First-principles data

F-terminated amorphous HfO2 (6.7 F nm⁻²), surface Hf atom (bonded to 4 O and 2 F, and to O of the adsorbate; 3.4 Å below the adsorbate-free surface's top heavy atom) beside reacted MoO2Cl2 (split into ClMoO2 (on Hf and O) and Cl (on Hf)), coverage 0.84 per nm² / PBEsol ΔSCF on r2SCAN+rVV10 geometries (remark: its lab check passed, but had no case like this; one small patch, and a learned potential made the glass; the surface is metastable, as it has a lower form; its calibration, in a metal, may not carry over; other products may be lower; less sure for a transition metal in a compound) / Hf 4f7/2 BE (vs. E_vac of the adsorbate-free surface, one-point calibration to experiment) 22.33 eV